Calculated properties

rutile germanium oxide | DFT-PBEsol | direction-averaged hole mass m_h (harmonic mean): 1.267 m_e
GeWO5 [I4mm, #107] | DFT-r2SCAN (remark: doubtful) | direction-averaged hole mass m_h (harmonic mean): 1.405 m_e
YScInN3 [I4mm, #107] | DFT (LDA) | direction-averaged hole mass m_h (harmonic mean): 0.379 m_e
zirconium nitride bromide, isolated sheet, +2% biaxial strain in its plane | DFT (LDA) | direction-averaged hole mass m_h (harmonic mean): 1.606 m_e | E(ε) − E(0): 10.57 meV/atom | average in-plane stress (tensile positive): 4.300 N/m
ordered W0.75Mo0.25S0.5Se1.5 [P3m1, #156], +2.4% uniaxial strain along [11-20], other dimensions held | rev-vdW-DF2 | direction-averaged hole mass m_h (harmonic mean): 0.898 m_e
LiCuH2 [I-42d] | DFT-PBE (remark: doubtful) | direction-averaged hole mass m_h (harmonic mean): 0.869 m_e
ordered Mg2Ge0.5Si0.5O4 [P3m1, #156], +1.5% biaxial strain in the (10-10) plane | DFT-PBEsol | direction-averaged hole mass m_h (harmonic mean): 3.760 m_e | E(ε) − E(0): 3.522 meV/atom | mean in-plane stress (negative in compression): 3.719 GPa
marcasite-type ruthenium diphosphide, +3% uniaxial strain along [100], other dimensions held | DFT-PBEsol | direction-averaged hole mass m_h (harmonic mean): 0.246 m_e | E(ε) − E(0): 15.16 meV/atom | applied uniaxial stress (σ > 0 for tension): 11.44 GPa
ordered K0.5Na0.5MgAs [P4mm, #99], -1.5% biaxial strain in the (100) plane | DFT-PBEsol (remark: doubtful) | direction-averaged hole mass m_h (harmonic mean): 0.300 m_e
Au5HI4 [I4/mmm, #139] | r2SCAN+D3(BJ) | direction-averaged hole mass m_h (harmonic mean): 0.361 m_e
W3MoO12 [R-3], +2% biaxial strain in the (11-20) plane, other dimensions held | DFT-PBE (remark: doubtful) | direction-averaged hole mass m_h (harmonic mean): 1.882 m_e | E(ε) − E(0): 16.66 meV/atom
WMo3O12, sheet, +2% biaxial strain in its plane | GLLB-SC (remark: doubtful) | direction-averaged hole mass m_h (harmonic mean): 1.680 m_e
CsLiSnN2 [P-4m2, #115] | DFT-r2SCAN (remark: doubtful) | direction-averaged hole mass m_h (harmonic mean): 1.592 m_e
ScCu2GaO4 [C2/m, #12] | DFT-PBEsol (remark: doubtful) | direction-averaged hole mass m_h (harmonic mean): 4.234 m_e
Pb2TiSnO6 [I4/m, #87], +1% biaxial strain in the (110) plane | mBJ | direction-averaged hole mass m_h (harmonic mean): 0.678 m_e
SnTi3Se8 [P-4] | DFT (LDA) | direction-averaged hole mass m_h (harmonic mean): 1.158 m_e